Computed values

| compound | space group | method | ΔHf [eV/atom] |
|---|---|---|---|
| ThNiGe2 | Cmcm | r²SCAN | -0.8 |